Simulation summary

According to PBEsol, AlCuCoTa (P4mm) has an elastic stiffness c13 of 148.3 GPa, an elastic stiffness c33 of 257.4 GPa, an elastic stiffness c44 of 132.2 GPa, a Voigt-Reuss-Hill Poisson ratio ν_VRH of 0.300, a longitudinal wave velocity of the polycrystalline aggregate of 5.371 km s⁻¹ and a polycrystalline shear wave velocity of 2.869 km s⁻¹.